Simulation summary

According to r²SCAN+rVV10, a free-standing (-111) film of 5 cation layers cut from monoclinic (P21/c) Hf0.5Zr0.5O2 (Hf and Zr in alternate planes, at +1.5% biaxial strain, bare) (remark: not checked against measurements) has an in-plane stress σ along the 6.83 Å cell vector (bulk reference at the same strain, + tensile, − compressive) of 5.32 GPa, a tension-positive in-plane stress of the strain-matched bulk at right angles to the 6.83 Å cell edge of 6.40 GPa, an absolute value of the bulk shear stress τxy at the film's strain (x along the 6.83 Å lattice vector, z along the film normal) of 0.75 GPa, a surface stress f along the 6.83 Å cell axis (f > 0 for tension) of 4.04 N/m, a surface stress f⊥ (perpendicular to the 6.83 Å cell edge, positive for tension) of 2.33 N/m and an absolute shear surface stress along the 6.83 Å lattice vector of 0.05 N/m.